Computed values

| compound | symmetry | system | theory | remark | result |
|---|---|---|---|---|---|
| Ru2TaIn intermetallic | P4/mmm, no. 123 | - | DFT (r2SCAN) | - | total magnetic moment per atom 0.00 μ_B/atom |
| ZnGeO3 | Pnma | (120) surface | DFT (r2SCAN) | - | surface energy per unit area 1.05 J/m² |
| Ag16Cu8IrP7Se32 | P1 | (001) surface | DFT (r2SCAN) | - | surface energy per unit area 0.27 J/m² |
| uranium tantalum carbide UTaC2 | R-3m, no. 166 | - | r²SCAN+rVV10 | - | rigidity modulus 157 GPa; E-modulus 383 GPa |
| ordered BeSn0.5Si0.5As2 | I-4, no. 82 | - | hybrid DFT (HSE06) | - | computed band-gap energy 1.30 eV |
| AsSe2 | C2, no. 5 | - | r²SCAN+rVV10 | - | rigidity modulus 9 GPa; E-modulus 22 GPa |
| Fe8Ir intermetallic | I4/mmm, no. 139 | - | DFT (r2SCAN) | - | cell volume per atom 12.2 Å³ per atom |
| Bi3Nb12ReO36 | P1 | (100) surface | DFT (r2SCAN) | may be polar | surface energy per unit area 0.73 J/m² |